Simulation summary

amorphous Ga2O3, Ga atom (neighbours O at 1.82, 1.83, 1.85 and 1.85 Å; nearest metal Ga at 2.96 Å; 2.15 Å from the defect) at an O vacancy with one H 3.4 Å away (charge 0; as H on metal; the missing O was bonded to 3 Ga; the metals nearest to the vacant site are Ga at 2.2 Å, Ga at 2.4 Å, Ga at 2.6 Å, Ga at 3.1 Å and Ga at 3.3 Å) / r²SCAN (remark: not checked against measurements; a learned potential made the glass; this method's Ga and In couplings were 30 to 70% too small in two measured radicals; the isotropic part lacks core polarization; this form is never the stable one in HSE06) / Ga-69 isotropic HFCC -13.9 MHz / smallest-magnitude ⁶⁹Ga A-tensor principal value -13.6 MHz / ⁶⁹Ga hyperfine principal value (intermediate in magnitude) -13.9 MHz / ⁶⁹Ga HFC tensor principal value of greatest magnitude -14.3 MHz
amorphous multicomponent oxide with In, Ga and Zn cations in a mole ratio of 1:2:1, Ga atom (neighbours O at 1.84, 1.89 and 2.14 Å; H at 1.99 Å; nearest metal Zn at 2.73 Å; 1.87 Å from the defect) with the most spin in its sphere at an O vacancy holding one H (charge 0; as H on metal; the missing O was bonded to 2 Ga and 1 Zn; nearest metals Ga at 1.7 Å, Ga at 1.9 Å, Zn at 2.6 Å, Ga at 3.0 Å and Ga at 3.2 Å) / LAK on r2SCAN geometries (remark: not checked against measurements; a learned potential made the glass; it may ionize in a larger cell; the isotropic part lacks core polarization; this form is never the stable one in HSE06) / Ga-69 isotropic HFCC 3713 MHz / smallest-magnitude ⁶⁹Ga A-tensor principal value 3643 MHz / ⁶⁹Ga hyperfine principal value (intermediate in magnitude) 3645 MHz / ⁶⁹Ga HFC tensor principal value of greatest magnitude 3851 MHz
amorphous Ga-Zn oxide (Ga:Zn = 2:1), Ga atom (neighbours O at 1.86, 1.87 and 1.87 Å; nearest metal Ga at 2.75 Å; 1.97 Å from the defect) with the most spin in its sphere at an O vacancy holding one H (charge 0; as H on metal; the missing O was bonded to 3 Ga; nearest metals Ga at 1.7 Å, Ga at 2.0 Å, Ga at 2.0 Å, Zn at 3.5 Å and Ga at 3.5 Å) / LAK on r2SCAN geometries (remark: not checked against measurements; a learned potential made the glass; the isotropic part lacks core polarization; this form is never the stable one in HSE06) / Ga-69 isotropic HFCC 2318 MHz / smallest-magnitude ⁶⁹Ga A-tensor principal value 2248 MHz / ⁶⁹Ga hyperfine principal value (intermediate in magnitude) 2252 MHz / ⁶⁹Ga HFC tensor principal value of greatest magnitude 2455 MHz
amorphous gallium zinc oxide with an atomic Ga:Zn ratio of 5:1, Ga atom (neighbours O at 1.84, 1.85, 1.88 and 1.90 Å; nearest metal Ga at 3.08 Å; 4.25 Å from the defect) at an O vacancy holding one H (charge 0; as H on metal; the missing O was bonded to 2 Ga and 2 Zn; nearest metals Zn at 1.8 Å, Ga at 1.9 Å, Ga at 2.0 Å, Zn at 2.2 Å and Ga at 3.3 Å) / LAK on r2SCAN geometries (remark: not checked against measurements; a learned potential made the glass; it may ionize in a larger cell; the isotropic part lacks core polarization; this form is never the stable one in HSE06) / Ga-69 isotropic HFCC 110 MHz / smallest-magnitude ⁶⁹Ga A-tensor principal value 107 MHz / ⁶⁹Ga hyperfine principal value (intermediate in magnitude) 107 MHz / ⁶⁹Ga HFC tensor principal value of greatest magnitude 115 MHz
amorphous multicomponent oxide with In, Ga and Zn cations in a mole ratio of 2:3:1, Ga atom (neighbours O at 1.82, 1.87 and 1.89 Å; nearest metal Zn at 2.79 Å; 2.0 Å from the defect) with the most spin in its sphere at an O vacancy (charge +1; the missing O was bonded to 1 In and 2 Ga; nearest metals In at 1.4 Å, Ga at 2.0 Å, Ga at 2.4 Å, In at 3.3 Å and Zn at 3.5 Å) / r²SCAN (remark: not checked against measurements; a learned potential made the glass; this method's Ga and In couplings were 30 to 70% too small in two measured radicals; the isotropic part lacks core polarization; this form is never the stable one in HSE06) / Ga-69 isotropic HFCC 1337 MHz / smallest-magnitude ⁶⁹Ga A-tensor principal value 1275 MHz / ⁶⁹Ga hyperfine principal value (intermediate in magnitude) 1276 MHz / ⁶⁹Ga HFC tensor principal value of greatest magnitude 1459 MHz
amorphous multicomponent oxide with In, Ga and Zn cations in a mole ratio of 1:3:2, Ga atom (neighbours O at 1.82, 1.83, 1.85 and 1.89 Å; nearest metal In at 3.01 Å; 4.78 Å from the defect) at an O vacancy holding one H (charge 0; as H on metal; the missing O was bonded to 1 In and 2 Ga; nearest metals Ga at 1.8 Å, Ga at 2.0 Å, In at 2.4 Å, Zn at 3.3 Å and In at 3.6 Å) / LAK on r2SCAN geometries (remark: not checked against measurements; a learned potential made the glass; the isotropic part lacks core polarization; this form is never the stable one in HSE06) / Ga-69 isotropic HFCC 33.8 MHz / smallest-magnitude ⁶⁹Ga A-tensor principal value 32.0 MHz / ⁶⁹Ga hyperfine principal value (intermediate in magnitude) 33.2 MHz / ⁶⁹Ga HFC tensor principal value of greatest magnitude 36.1 MHz
amorphous InGaZnO4 with a low mass density of 4.75 g cm⁻³, Ga atom (neighbours O at 1.85, 1.86, 1.86 and 1.88 Å; nearest metal Zn at 2.82 Å; 1.75 Å from the defect) at an O vacancy with one H 3.6 Å away (charge 0; as H on metal; the missing O was bonded to 1 In, 2 Ga and 1 Zn; the metals nearest to the vacant site are Ga at 1.8 Å, Zn at 2.7 Å, Ga at 3.0 Å, Ga at 3.4 Å and Ga at 3.7 Å) / LAK on r2SCAN geometries (remark: not checked against measurements; a learned potential made the glass; the isotropic part lacks core polarization; this form is never the stable one in HSE06) / Ga-69 isotropic HFCC 29.9 MHz / smallest-magnitude ⁶⁹Ga A-tensor principal value 27.5 MHz / ⁶⁹Ga hyperfine principal value (intermediate in magnitude) 28.3 MHz / ⁶⁹Ga HFC tensor principal value of greatest magnitude 34.0 MHz
amorphous gallium zinc oxide with an atomic Ga:Zn ratio of 1:5, Ga atom (neighbours O at 1.83, 1.89 and 1.89 Å; nearest metal Zn at 2.73 Å; 1.82 Å from the defect) with the most spin in its sphere at an O vacancy holding one H (charge 0; as H on metal; the missing O was bonded to 2 Ga and 1 Zn; nearest metals Ga at 1.8 Å, Ga at 1.8 Å, Zn at 1.9 Å, Zn at 3.3 Å and Zn at 3.4 Å) / r²SCAN (remark: not checked against measurements; a learned potential made the glass; it may ionize in a larger cell; this method's Ga and In couplings were 30 to 70% too small in two measured radicals; the isotropic part lacks core polarization; this form is never the stable one in HSE06) / Ga-69 isotropic HFCC 2900 MHz / smallest-magnitude ⁶⁹Ga A-tensor principal value 2821 MHz / ⁶⁹Ga hyperfine principal value (intermediate in magnitude) 2822 MHz / ⁶⁹Ga HFC tensor principal value of greatest magnitude 3057 MHz
amorphous In-Ga oxide (In:Ga = 1:2), Ga atom (neighbours O at 1.86, 1.91, 1.93 and 1.97 Å; nearest metal In at 3.08 Å; 2.0 Å from the defect) at an O vacancy (charge +1; the missing O was bonded to 1 In and 2 Ga; nearest metals Ga at 2.0 Å, In at 2.0 Å, Ga at 2.5 Å, Ga at 3.0 Å and Ga at 3.4 Å) / HSE06 on r2SCAN geometries (remark: not checked against measurements; a learned potential made the glass; this method's Ga and In couplings were 30 to 70% too small in two measured radicals; the isotropic part lacks core polarization; this form is never the stable one in HSE06) / Ga-69 isotropic HFCC 253 MHz / smallest-magnitude ⁶⁹Ga A-tensor principal value 238 MHz / ⁶⁹Ga hyperfine principal value (intermediate in magnitude) 240 MHz / ⁶⁹Ga HFC tensor principal value of greatest magnitude 281 MHz